Simulation summary

compound; symmetry; case; theory; remark; defect formation enthalpy ΔHf [eV]
Mg3Cd3STe5; P3m1; neutral vacancy on the S sublattice (V_S), relative to the pure elements, supercell of 48 atoms; r2SCAN; -; 2.9
Sn2Ge3Si7; Pm; neutral vacancy on the Ge sublattice (V_Ge) (site 3 of 3), relative to the pure elements, supercell of 24 atoms; HSE06; doubtful: it includes the strain energy of another functional's geometry; 2.9
Cu2HgSnS2Se2; C2; neutral vacancy on the Hg sublattice (V_Hg), relative to the pure elements, supercell of 32 atoms; BEEF-vdW; doubtful: it includes the strain energy of another functional's geometry; 0.3
HgZnSTe; I212121; neutral vacancy on the Hg sublattice (V_Hg), relative to the pure elements, supercell of 32 atoms; HSE06; -; 1.5
Zr10Ga3Sb3; P-62m; neutral vacancy on the Zr sublattice (V_Zr) (8-fold site), relative to the pure elements, supercell of 32 atoms; BLYP; doubtful: it includes the strain energy of another functional's geometry; 1.0
Y2RuPt3Ga4; P-4m2; neutral Pt-on-Ga antisite (Pt_Ga) (site 1 of 3), relative to the pure elements, supercell of 30 atoms; HSE06; doubtful: it includes the strain energy of another functional's geometry; 0.6
Ga2AsSb; P21; neutral vacancy on the Ga sublattice (V_Ga) (next to 3 As, 2 Ga and 1 Sb), relative to the pure elements, supercell of 32 atoms; MACE-MPA-0 (machine-learned potential); -; 0.4
Hf3ZrS6Se2; P3m1; neutral S vacancy (site 3 of 6), 48-atom cell, from the pure elements; SevenNet-l3i5+D3(BJ) (machine-learned potential); -; 3.8
SrVZnF6; P312; neutral interstitial Cu (Cu_i), relative to the pure elements, supercell of 27 atoms; HSE06; doubtful: it includes the strain energy of another functional's geometry; 4.0
Sc4O; Pm-3m; neutral O interstitial, 35-atom cell, O-rich; TM; doubtful: it includes the strain energy of another functional's geometry; -6.3
RuTlTeO6; P312; neutral vacancy on the O sublattice (V_O), relative to the pure elements, supercell of 27 atoms; r2SCAN; doubtful: it includes the strain energy of another functional's geometry; 2.2
Rb2SiH5F; I4mm; neutral H vacancy (site 1 of 2), 36-atom cell, from the pure elements; HSE06; doubtful: it includes the strain energy of another functional's geometry; 1.5
NaBiHf2O6; C2/m; neutral Na-on-Hf antisite (Na_Hf), relative to the pure elements, supercell of 30 atoms; LDA; doubtful: it includes the strain energy of another functional's geometry; 8.0
In3Ga3PSb5; Pmm2; neutral Ga-on-Sb antisite (Ga_Sb) (site 2 of 3), relative to the pure elements, supercell of 24 atoms; rev-vdW-DF2; doubtful: it includes the strain energy of another functional's geometry; 0.9
Ca3Cu2Zn2Sb4; P-3m1; neutral Zn-on-Cu antisite (Zn_Cu), relative to the pure elements, supercell of 44 atoms; LDA; doubtful: it includes the strain energy of another functional's geometry; 0.4
Mg2Zn2STe3; Pm; neutral Zn vacancy (site 2 of 2), 32-atom cell, from the pure elements; LDA; doubtful: it includes the strain energy of another functional's geometry; 2.7
Pt8Au; I4/mmm; neutral interstitial N (N_i), Pt-rich environment, 27 atoms per supercell; OFR2; doubtful: it includes the strain energy of another functional's geometry; 2.3
BeZnSn2As4; I-42m; neutral vacancy on the Sn sublattice (V_Sn), relative to the pure elements, supercell of 32 atoms; r2SCAN; -; 3.9
Ba2PdCuP2; P-6m2; neutral Pd vacancy, 24-atom cell, from the pure elements; MACE-MPA-0 (machine-learned potential); -; 1.5
Sc2HfRu3; P-3m1; neutral Ru-on-Hf antisite (Ru_Hf), relative to the pure elements, supercell of 36 atoms; PBEsol; -; 2.3
Ta2InSe2S2; Cm; neutral vacancy on the Se sublattice (V_Se), relative to the pure elements, supercell of 35 atoms; r2SCAN+SOC; doubtful: it includes the strain energy of another functional's geometry; 3.4
Sc2CoAl3; P63/mmc; neutral Al-on-Co antisite (Al_Co), relative to the pure elements, supercell of 36 atoms; r2SCAN+rVV10; doubtful: it includes the strain energy of another functional's geometry; 0.2
ZrCuSiP; P4/nmm; neutral vacancy on the Zr sublattice (V_Zr), relative to the pure elements, supercell of 32 atoms; PET-OMAD-S (machine-learned potential); -; 4.7
LaScAl2; Fm-3m; neutral vacancy on the Sc sublattice (V_Sc), relative to the pure elements, supercell of 32 atoms; HSE06; doubtful: it includes the strain energy of another functional's geometry; 2.2
RuBr3; P63/mcm; neutral Br interstitial, 24-atom cell, Ru-rich; rev-vdW-DF2; doubtful: it includes the strain energy of another functional's geometry; 2.3
Hf3TiSe6Te2; P2/m; neutral Ti-on-Te antisite (Ti_Te), relative to the pure elements, supercell of 24 atoms; PET-OMat-S (machine-learned potential); doubtful: it includes the strain energy of another functional's geometry; 2.3
ZrPtSe2Te2; P-3m1; neutral Se-on-Te antisite (Se_Te), relative to the pure elements, supercell of 24 atoms; r2SCAN+rVV10; -; 0.0
Ga3AlP4; I212121; neutral Ga-on-Al antisite (Ga_Al), relative to the pure elements, supercell of 32 atoms; PBEsol+D3(BJ); doubtful: it includes the strain energy of another functional's geometry; 0.3
Zr2CoSi; Pmc21; neutral vacancy on the Zr sublattice (V_Zr) (next to 4 Co and 3 Si), relative to the pure elements, supercell of 32 atoms; r2SCAN; -; 4.2
Sr4SbP2; I-42d; neutral interstitial Xe (Xe_i), relative to the pure elements, supercell of 28 atoms; r2SCAN; doubtful: a reported test of magnetic order or of stability may not show what is said of it; 0.9
W3VS7Te; P3m1; neutral vacancy on the S sublattice (v_S) (site 4 of 7), relative to the pure elements, supercell of 36 atoms; HSE06+D3(BJ); doubtful: it includes the strain energy of another functional's geometry; 4.2
V4CP2N; P-3m1; neutral N-on-P antisite (N_P), relative to the pure elements, supercell of 32 atoms; MACE-MPA-0 (machine-learned potential); -; 1.1